First-principles data

When MnCo3Ga2 (Cmmm) is calculated with PET-OMat-S (machine-learned potential), the G_H is 74.87 GPa, the isotropic Young's modulus in the Voigt–Reuss–Hill (VRH) scheme is 195.7 GPa, the ν_H is 0.307, the longitudinal sound velocity v_l (polycrystalline) is 5.573 km/s, the polycrystalline transverse sound velocity is 2.941 km/s and the Debye characteristic temperature from elastic data is 429.1 K.